DFT results

Compound, Space group, System, Functional, Remark, Result
monoclinic HfO2, P21/c, "Pd on Hf's site, charge 0", DFT-r2SCAN, such values missed their lab check, initial-state O 1s core-level shift ΔEB with respect to the perfect crystal for the atom at 2.8 Å from the defect centre -0.72 eV; initial-state O 1s core-level shift ΔEB with respect to the perfect crystal for the atom at 3.4 Å from the defect centre 0.02 eV; initial-state O 1s core-level shift ΔEB with respect to the perfect crystal for the atom at 3.6 Å from the defect centre 0.03 eV
Mg-doped polar orthorhombic ZrO2 (Pca2₁) with Mg on 3.12% of cation sites and charge-compensating vacancies on 1.56% of O sites, -, "ε = -1% (biaxial), (001) film, Zr31MgO63 SQS supercell, uniform P reversal, spacer and polar layers trading places", DFT (LDA), the same calculation in r2SCAN+rVV10 missed its lab check; real films switch at far lower fields, "homogeneous-switching coercive field from the path's steepest slope, forward 8.9 MV/cm; theoretical intrinsic coercivity from the steepest slope of the polarization-reversal path, backward 6.8 MV/cm"
Sc-doped polar orthorhombic Hf0.75Zr0.25O2 (Pca2₁) with Sc on 6.25% of cation sites and charge-compensating vacancies on 1.56% of O sites, -, "fully relaxed Hf23Zr7Sc2O63 supercell, one special quasi-random structure", DFT (LDA), not checked against measurements, BH 231 GPa; shear modulus G (VRH) 111 GPa
Si, -, "substitutional iridium atom, neutral charge state with 1 unpaired electron", PBEsol (partly with r²SCAN force constants) + T-matrix and Boltzmann transport, "the same calculation in r2SCAN missed its lab check; leaves out scattering by the defect's spin or reorientation; rough, as its electronic state depends on the k-points", critical defect concentration for a 10% drop in κL at 300 K 8.8e+17 cm^-3; critical defect concentration for a 50% drop in κL at 300 K 2.9e+19 cm^-3
a-InGaO (In:Ga = 3:1), -, "O atom (bonded to 3 In at 2.13 to 2.24 Å), sample 2, generated by quenching, no defect introduced", LAK on r²SCAN geometries, such values missed their lab check; a learned potential made the glass, ¹⁷O quadrupole coupling C_Q (eQV_zz/h) 3.33 MHz
cubic BAs, F-43m, "Mo on B's site, in the growth that favours it most, with chemical potentials relative to the elements of -0.86 eV for Mo and -0.24 eV for B", r²SCAN with HSE06 band edges, not checked against measurements, ΔEf(q = +2) with the Fermi energy at the VBM 5.21 eV; ΔEf(q = +1) with the Fermi energy at the VBM 4.41 eV; ΔEf(q = 0) with the Fermi energy at the VBM 5.08 eV; ΔEf(q = -1) with the Fermi energy at the VBM 6.37 eV; energy of defect formation with the Fermi level at the gap centre 5.08 eV
Au(111) (clean surface), -, "ordered monolayer of the thiol C10H5F17S (R-SH → RS* + ½ H2, R = 1H,1H,2H,2H-perfluorodecyl), molecules packed at 2.75 per nm², 1 to a cell", rev-vdW-DF2, not checked against measurements; without the herringbone reconstruction, surface work function prior to functionalisation 5.47 eV
Hf_W in free-standing monolayer 2H-WSe2, -, -, DFT-HSE06, "such sites, shapes and spins missed their lab check", Hf–Se bond length to the nearest neighbor (q = +1) 2.62 angstrom; net Bader charge of Hf in the +1 charge state 1.90 e; Hf–Se bond length to the nearest neighbor (q = 0) 2.61 angstrom; net Bader charge of Hf in the 0 charge state 1.88 e; net magnetic moment from spin at q = -1 1 Bohr magnetons; Hf–Se bond length to the nearest neighbor (q = -1) 2.59 angstrom
pristine NiAl (110) facet, -, "surface Al atom (bonded to 6 Ni and 3 Al, and to Cl of the adsorbate; 0.1 Å above the adsorbate-free surface's top heavy atom; one of 4 alike) beside intact adsorbed TiCl4, adsorbed at a surface density of 1.08 × 10¹⁴ per cm²", r²SCAN ΔSCF on r²SCAN+rVV10 geometries, "its lab check passed, but had no case like this; its calibration, in a metal, may not carry over", "Al 2p3/2 BE (vs. EF, one-point calibration to experiment) 72.83 eV"
amorphous InGaZnO4 generated with a cooling rate of 3 K/ps, -, "O atom (of a hydroxyl; neighbours Ga at 1.87 Å (which has 4 O), Zn at 2.00 Å (4 O); H at 0.989 Å; 0.99 Å from the defect) at interstitial H (charge +1; as a hydroxyl; nearest metals Ga at 2.3 Å, Zn at 2.4 Å, Zn at 2.5 Å, Ga at 2.6 Å and Zn at 3.2 Å)", DFT-r2SCAN, "not checked against measurements; a learned potential made the glass; without the cell's charged background, about 0.2 eV higher per unit of positive charge; with the core hole its sign may differ", "initial-state oxygen 1s core-electron binding energy minus its mean value in the film without defects 0.78 eV; initial-state contribution to the O 1s binding energy shift, referenced to the same atom with no defect present 0.49 eV"
the aqueous equilibrium [Cu(H2PO4)(H2O)4]⁺ + H2PO4⁻ ⇌ [Cu(H2PO4)2(H2O)3] + H2O, -, "ligand, in any protonation state: phosphate", r²SCAN-D4/SMD//B3LYP-D4 with 12 explicit outer waters, the same calculation in ωB97M-V/SMD missed its lab check; the method's mean absolute error on like measurements is 1.9 log units, log10 of the association constant at 25 °C 3.0
gas-phase dissociative electron attachment e⁻ + Ta(OEt)2 → Ta(OEt) + OEt⁻, -, -, PBE0-D3(BJ)//ωB97X-D3(BJ), not checked against measurements; a ground state's spin is unsure, thermochemical reaction threshold ΔE(0 K) 3.76 eV
gaseous Mo(NtBu)2H2⁻, -, "doublet, anion of: bis(tert-butylimido)dihydridomolybdenum", ωB97X-D3(BJ), -, Mo partial atomic charge (Hirshfeld) 0.37 e; Hirshfeld charge on each tert-butylimido ligand -0.48 e; q_Hirshfeld of each terminal H on the central Mo -0.21 e; Hirshfeld spin density on Mo 0.91; Hirshfeld spin population on each tert-butylimido ligand 0.02; Hirshfeld spin population on each terminal H atom bonded to the central Mo 0.03
4H-SiC(0001) that is otherwise covered with H, -, "reaction CH3Cl(g) → CH3* + Cl* (dissociative adsorption) at two neighbouring top atoms (bare Si and bare Si), lateral cell area of 0.98 nm²", HSE06-D3(BJ)//r²SCAN+rVV10, r2SCAN+rVV10 missed its lab check on barriers; a spin crossing wasn't calculated; its electronic state is in doubt, transition-state energy relative to the separated reactants -0.10 eV
amorphous In-Ga-Zn-O (In:Ga:Zn = 1:1:4), -, "O atom (bonded to 1 In and 2 Ga at 1.83 to 2.18 Å), sample 4, generated by quenching, no defect introduced", DFT-r2SCAN, such values missed their lab check; a learned potential made the glass, ¹⁷O quadrupole coupling C_Q (eQV_zz/h) 4.87 MHz; η (EFG) 0.63
gaseous Mo(NtBu)2Cl2⁻, -, "doublet, anion of: bis(tert-butylimido)dichloromolybdenum", ωB97X-D3(BJ), -, highest Hirshfeld spin population on one tert-butylimido ligand 0.01; Hirshfeld spin population per Cl atom 0.08